First-principles data

r2SCAN+rVV10 gives the (110) surface of BaIrSb2 in Cmcm a work function of 2.83 eV. r2SCAN predicts that the Ti4Au2C2N(0001) surface in P-3m1, trigonal has a work function of 3.88 eV. r2SCAN gives the Sc2TaN3(010) surface in Pnma, orthorhombic a work function of 2.10 eV. r2SCAN gives the V3Cd4C2(0001) surface in R-3m, rhombohedral a work function of 4.17 eV. r2SCAN predicts that the CaPrGe3(010) surface in Cmcm, orthorhombic has a work function of 2.22 eV. r2SCAN gives the C40 NbSi2(11-21) surface in P6222, hexagonal a work function of 4.32 eV. In the lab, NbSi2 (P6222) shows a work function of 4.19 eV (298 K). r2SCAN predicts that the RhAuAl2(110) surface in Cmme, orthorhombic has a work function of 5.01 eV. r2SCAN gives the cubic double perovskite Sr2FeMoO6(110) surface a work function of 3.97 eV. r2SCAN gives the PtSi2(331) surface in Fm-3m, cubic a work function of 4.75 eV. r2SCAN predicts that the Nb6CuTe(221) surface in Pm-3, cubic has a work function of 3.74 eV. r2SCAN gives the (0001) surface of NaU2Hf4P7 in P63/mmc a work function of 1.71 eV. r2SCAN gives the FeB-type YPt(101) surface a work function of 2.69 eV. r2SCAN gives the Co2NbAl(11-22) surface in P63/mmc, hexagonal a work function of 4.05 eV. r2SCAN gives the NiHf6Te8(11-23) surface in R-3, rhombohedral (spin polarisation off) a work function of 4.14 eV. r2SCAN predicts that the AlB2-type NbB2(11-22) surface has a work function of 4.32 eV. Measurements on NbB2 (P6/mmm) find a work function of 3.65 eV (thermionic emission). r2SCAN predicts that the Ir3CuGa6(11-20) surface in P3m1, trigonal has a work function of 4.85 eV.